Simulation summary

PBEsol ΔSCF on r2SCAN+rVV10 geometries run on adsorbate-free Ru (0001) facet, Cl atom (bonded to 3 Ru of the surface) of reacted BCl3 (split into BCl2 (on Ru) and Cl (on Ru)), at a coverage of 0.99/nm² (remark: not checked against measurements; other products may be lower) finished: ΔBE(Cl 2p3/2) vs. Cl bonded to B in BCl3(g) (adsorbate-free surface work function Φ added) = -2.76 eV
r2SCAN+rVV10 run on tetragonal-phase (P4mm) BaTiO3(001) with RuO2-terminated SrRuO3(001) top and bottom contacts shorted together, 17 cation planes thick, ending in BaO, cubic perovskite SrRuO3 strained to fit the film, abrupt single-domain model, with Pb in place of all the outermost cations at its top interface, polarized toward the top interface, planes counted from the interface that the polarization points away from (remark: not checked against measurements) finished: layer-averaged cation Bader charge (cation layer 13) = 1.56 e, layer-averaged cation Bader charge (cation layer 14) = 2.30 e, layer-averaged cation Bader charge (cation layer 15) = 1.56 e, layer-averaged cation Bader charge (cation layer 16) = 2.30 e, layer-averaged cation Bader charge (cation layer 17) = 1.45 e
rev-vdW-DF2 run on bare monoclinic HfO2(-111) substrate, ordered monolayer of the phosphonic acid C6H6F9O3P (R-PO(OH)2 → RPO3H* + H*, R = 1H,1H,2H,2H-perfluorohexyl, H* on a surface anion), packing density 2.29 molecules/nm², 1 per supercell (remark: protons moved, so the layer isn't quite the equation's product) finished: number of gauche defects in the tails = 0 per cell, mean count of surface attachment bonds = 3 per molecule, average adsorbate–substrate bond length d(O–Hf) = 2.17 Å
PBEsol on r2SCAN+rVV10 geometries run on a shorted capacitor of wurtzite AlN (0001) between VN(001) electrodes, 8 cation planes thick, rock-salt VN strained to fit the film, abrupt single-domain model (remark: the same calculation in HSE06 missed its lab check; the electrode is strained by up to 7.3%; an electrode reconstructed; sensitive to spin) finished: E_C − E_F at the interface that the polarisation points away from = 1.65 eV, electron Schottky barrier height with polarization pointing toward the interface = 1.78 eV, hole Schottky barrier height with polarization pointing away from the interface = 2.57 eV, hole Schottky barrier height with polarization pointing toward the interface = 2.45 eV
PBEsol + transition-state theory with r2SCAN vibrations run on AlCu3 [Pmmn], 0.2 at.% Cu excess, a < b (remark: the same calculation in r2SCAN missed its lab check on diffusion in compounds; leaves out a mechanism that could be faster; a lower path may exist) finished: E_a of the net-transport (non-tracer) diffusivity of Al along b at 300 °C = 2.58 eV, lg D of Al parallel to b at 100 °C, mass-transport diffusivity rather than tracer diffusivity, D in cm² s⁻¹ = -32.7, lg D of Al parallel to b at 300 °C, mass-transport diffusivity rather than tracer diffusivity, D in cm² s⁻¹ = -21.6, lg D of Al parallel to b at 400 °C, mass-transport diffusivity rather than tracer diffusivity, D in cm² s⁻¹ = -18.3
CCSD(T)//ωB97X-D3(BJ) run on gas-phase dissociative electron attachment e⁻ + Mg(NEtMe)(OH) → Mg(NEtMe) + OH⁻ (remark: not checked against measurements) finished: reaction threshold energy from thermochemistry at 0 K = 3.01 eV
CCSD(T)//ωB97X-D3(BJ) run on fragmentation of an isolated Mg(O2CH)2 molecule into Mg(O2CH)⁻ and O2CH upon electron attachment (remark: not checked against measurements) finished: reaction threshold energy from thermochemistry at 0 K = 4.76 eV
RPBE//rev-vdW-DF2 run on N2* → 2 N* on Si-precovered Mo(110) (16.9 Si/nm²), 1.12 nm² surface supercell (remark: not checked against measurements) finished: surface reaction energy ΔE, each adsorbate in its own cell = -0.86 eV
HSE06 on r2SCAN geometries run on non-crystalline In–Ga–Zn oxide with [In]:[Ga]:[Zn] = 2:2:1, hydroxyl's O at interstitial H (charge +1) (remark: such values missed their lab check; a learned potential made the glass; some sites include a lasting rearrangement of the glass) finished: mean magnitude of the ¹⁷O quadrupolar coupling constant C_Q over 32 sites = 5.63 MHz, smallest absolute ¹⁷O NQCC (C_Q) of 32 oxygen sites = 2.83 MHz, largest absolute ¹⁷O NQCC (C_Q) of 32 oxygen sites = 7.39 MHz, ¹⁷O NQCC (C_Q) magnitude scatter (1σ, N = 32 sites) = 0.94 MHz, size of the quadrupole coupling C_Q of ¹⁷O (mean over the 3 sites where it's bonded to 2 Ga) = 5.89 MHz, mean absolute nuclear quadrupole coupling constant C_Q of oxygen-17 across the 3 sites bonded to 1 gallium and 1 zinc neighbours = 6.44 MHz
r2SCAN+rVV10 run on ZrCp2Cl2 adsorbed on bare Cu(111), adsorbed without dissociation, 1.14/nm² finished: closest bonding distance of adsorbate Zr to surface Cu = 3.18 Å, closest bonding distance of adsorbate Cl to surface Cu = 2.43 Å, largest Zr-Cl bond length change upon adsorption = 0.223 Å, largest Zr-C bond length change upon adsorption = 0.031 Å
hybrid DFT (HSE06) run on 4H-CSi, Ta_i center, ground-state structure at each charge state q (remark: not checked against measurements) finished: defect relaxation volume in charge state +2 at E_F = E_VBM = 17.8 Å3, trace of the relaxation volume tensor for q = +2, E_F at the CBM = 18.6 Å3, linear strain dependence of the formation energy under in-plane biaxial tension on (001), defect charge +2, Fermi level pinned at the valence band edge = -471 meV/%, lowest slope of formation energy vs. tensile strain among defect orientations, uniaxial stress along [100], charge +2, Fermi level at the valence band maximum = -200 meV/%, max ∂E_form/∂ε for [100] uniaxial stress, tension positive, maximum taken over orientations, charge state q = +2, ε_F = VBM = -179 meV/%
HISS run on O-site F dopant in amorphous InGaZnO (In/Ga/Zn = 3/1/2), O position with first-shell Zn at 1.93, 1.94 Å and In at 2.05 Å in the undefected host, E_F at the CB minimum, (1/2)F2 and (1/2)O2 as energy references (remark: a learned potential made the glass; not checked against measurements; one site in one model) finished: formation energy at charge +1 = -0.76 eV, formation energy at charge -1 = 0.81 eV
LAK + Landauer transport run on Ta at the Σ5 (210)[001] symmetric tilt grain boundary in fcc Rh, substituting for Rh, 1.24 solute atoms per nm² (remark: the same calculation in r2SCAN missed its lab check on pure metals' clean boundaries; may not be converged) finished: additional specific resistance due to the solute = 0.060 fΩ m², resistance-area product = 0.362 fΩ m², mean electron reflectivity = 46.2 %, Landauer conductance per unit area = 1.278 ×10¹⁵ S/m²
r2SCAN+rVV10 run on organosilicate glass (SiCOH) with one methyl group to three Si (modelled as Si30C10O55H30), one HF molecule, at one cell's lowest site, centred 2.27 Å from the nearest atom of the undisturbed glass, closest contact H to O 1.67 Å, at rest (remark: the glass is a bond-switching model) finished: highest harmonic vibrational wavenumber of the guest in the rigid glass = 3480 cm⁻¹, 2nd highest harmonic vibrational wavenumber of the guest in the rigid glass = 750 cm⁻¹, ω_harm of the guest (3rd highest mode, fixed host) = 710 cm⁻¹, ω_harm of the guest (4th highest mode, fixed host) = 190 cm⁻¹, ω_harm of the guest (5th highest mode, fixed host) = 120 cm⁻¹, ω_harm of the guest (6th highest mode, fixed host) = 70 cm⁻¹
r2SCAN+rVV10 run on methylated amorphous SiO2 (a model of SiOCH), with 2.8 Si-CH3 and 1.4 OH per nm², carrying the product of O-H* + RuCp2 → O-Ru(C5H5)* + CpH, H2 adsorbed, 1.45 nm² surface unit cell (remark: one patch of a glass that a learned potential made; the slab may have a lower form) finished: Δμ_z of the cell on adsorption, with z along the outward normal and positive meaning positive end outward = 0.04 e Å, zero-point energy correction to the adsorption energy = 0.16 eV, entropy change on adsorption (harmonic approximation, 250 °C, 1 bar) = -121 J/(mol K)
ωB97M-V//r2SCAN+rVV10 run on Si(100)-(2×1):H, one H per surface dimer atom, reaction Si-H* + HfCl4 → Si-Cl* + HfHCl3 (ligand's swap with surface hydrogen), surface cell area 1.18 nm² (remark: not checked against measurements) finished: ΔE_ads before reaction (negative if bound) = -0.55 eV, ΔE_rxn from the separated reactants to the separated products = 1.08 eV, pre-desorption reaction energy, from separated reactants to adsorbed products = 0.34 eV, energy cost of desorbing the gaseous product from the surface = 0.74 eV
hybrid DFT (HSE06) run on InAl7N8 [Cm], B on N's site, an ordered alloy, on the 2a site with 4 Al neighbours at a mean 1.94 Å (remark: a further charge may be stable) finished: upper limit of the stable charge-state range = 4 e, lowest stable charge state = -2 e
HSE06 at r2SCAN's lattice run on wurtzite GaN [P63mc], N_i center, q = +2, point group C1, approximately Cs finished: bond length r(N–N) in the defect center = 1.175 Å
DFT (r2SCAN) run on amorphous InGaZnO4 of low density (5.53 g/cm³), Ga atom (bonded to 4 O; 2.66 Å from the defect) at an O vacancy holding one H (charge +1; as H on metal; the missing O was bonded to 1 In, 1 Ga and 1 Zn; nearest metals Zn at 1.9 Å, In at 2.1 Å, Ga at 2.7 Å, Zn at 3.4 Å and Zn at 3.4 Å) (remark: such values missed their lab check; a learned potential made the glass; includes a lasting rearrangement of the glass) finished: ⁷¹Ga C_Q = 19.3 MHz, asymmetry parameter of the nuclear quadrupole interaction = 0.84
r2SCAN-D4//ωB97X-D3(BJ) run on gas-phase DEA reaction SiCl2I + e⁻ → SiCl2 + I⁻ (remark: not checked against measurements) finished: reaction threshold energy from thermochemistry at 0 K = -1.30 eV
DFT-PBEsol run on Ir [Fm-3m], 1/2⟨110⟩ edge dislocation with an Cl interstitial, 1/2⟨110⟩(111) slip system, dislocation line along ⟨112⟩, one defect every 9.4 Å along the dislocation finished: shortest bond length of Cl at the dislocation core = 2.31 Å, Loewdin partial charge of the chlorine atom at the dislocation core = 0.08 e, distance from the dislocation core center to the most stable site = 2.0 Å, Voronoi excess volume of its most favourable core site before segregation = 5.2 %
PBEsol on r2SCAN geometries run on AlRu [Pm-3m], substitutional W on the Al site at the [001](110) unstable stacking fault (remark: not checked against measurements; the reference site may not be converged; the straight path's top, though a path that relaxes sideways is lower) finished: E_seg at the site nearest the fault plane, negative for binding = 0.873 eV, ΔE_seg (most favorable site near the fault, negative = segregation favored) = 0.014 eV
RPBE//rev-vdW-DF2 run on reaction Ti(N(CH3)2)4(g) + 3 [Al(CH3)2Cl]2(g) + 5/2 H2(g) → Al3Ti(s) + 3 Al(CH3)Cl2(g) + 4 CH3NCH2(g) + 9 CH4(g) (remark: this method missed its lab check, putting depositions too far uphill) finished: ΔE_elec of reaction = 1.02 eV, reaction Gibbs energy at 200 °C with all gaseous species at partial pressures of 1 bar = -5.10 eV, reaction Gibbs energy at 300 °C with all gaseous species at partial pressures of 1 bar = -6.34 eV, reaction Gibbs energy at 400 °C with all gaseous species at partial pressures of 1 bar = -7.55 eV
harmonic transition-state theory on rev-vdW-DF2 run on surface reaction AlHCl_ads → AlCl_ads + H_ads on NiAl(110), Al/Ni termination (remark: this method missed its lab check on barriers) finished: log10 k_fwd (s⁻¹) at 200 °C = 12.8, log10 k_fwd (s⁻¹) at 300 °C = 12.8, log10 k_fwd (s⁻¹) at 400 °C = 12.9, log10 of the reverse rate coefficient in s⁻¹ per surface site at 300 °C, for unit coverages of the reacting species = 11.3
r2SCAN on HSE06 geometries run on C [Fd-3m], (O_C–V_C) defect complex, charge -1, spin 3/2, about Cs symmetry, nucleus: C with 3 C at 1.48 Å, with the most spin (remark: the ground state is unsure) finished: ∫(ρ↑ − ρ↓) dV over the atom's Voronoi cell = 0.654 electrons
RPBE run on α-W, Mn_W center (remark: a doubtful electronic state; the same calculation in PBEsol missed its lab check) finished: V_rel = -2.9 Å3, slope of the defect formation energy versus biaxial strain in the (110) plane (tensile positive) = 63 meV/%, formation energy change per unit tensile strain under [100] uniaxial stress = 24 meV/%
scalar-relativistic ωB97M-V run on an isolated pair of neutral Y and Ba atoms, lowest electronic state found, relative to the separate atoms (remark: not checked against measurements) finished: interatomic potential energy U(r) at r = 0.8 Å = 633.0 eV, interatomic potential energy U(r) at r = 0.9 Å = 409.9 eV, interatomic potential energy U(r) at r = 1 Å = 276.2 eV, interatomic potential energy U(r) at r = 1.1 Å = 190.1 eV, interatomic potential energy U(r) at r = 1.2 Å = 132.2 eV, interatomic potential energy U(r) at r = 1.3 Å = 92.63 eV
PBE0-D3(BJ)//ωB97X-D3(BJ) run on gas-phase DEA reaction C2HCl3 + e⁻ → CCl2CCl + H⁻, parent molecule: trichloroethylene (remark: not checked against measurements) finished: reaction threshold energy from thermochemistry at 0 K = 3.95 eV
hybrid DFT (HSE06) run on wurtzite AlN, Ni_Al center, total magnetic moment 2 μB for q = +1 and 3 μB for q = 0 finished: mass-weighted atomic displacement between the relaxed +1 and 0 charge states = 0.90 amu^½ Å, largest atom displacement on changing charge state, +1/0 = 0.07 Å
hybrid DFT (HSE06) run on H_i in a-In-Zn-O (In:Zn = 5:1), sample average (remark: a learned potential made the glass; not checked against measurements; the RPA puts such levels lower in energy; some of its traps are shallow in r2SCAN, and may ionise in a larger cell) finished: E_CBM − ε(+1/-1), each charge state in its own ground-state site = -0.88 eV
ωB97M-V//ωB97X-D3(BJ) run on reactant complex of the gas-phase abstraction Ru(cymene)(chd) + H → Ru(cyclo[C(C(CH3)2)CHCHC(CH3)CHCH])(chd) + H2, doublet; chd: 1,3-cyclohexadiene, cymene: p-cymene (remark: not checked against measurements) finished: H_rel (298 K, separated reactants as zero) = -80.3 kJ mol⁻¹
r2SCAN+rVV10 run on untwisted double-layer WS2 with staggered AbA BcB stacking order, biaxial strain of +4%, stacking sequence read from the bottom up, capital letters denote anions (remark: not checked against measurements) finished: interlayer separation measured between the facing planes of atoms = 3.083 Å, potential step ΔV (upper minus lower vacuum) = -65.4 mV, interlayer C-mode frequency (rigid-layer approximation) = 17.3 cm⁻¹, rigid-layer LBM frequency = 29.6 cm⁻¹, energy difference between the two topmost valence bands at K = 72 meV, mean on-site electrostatic potential of the top layer with respect to that of the bottom layer = -65.5 mV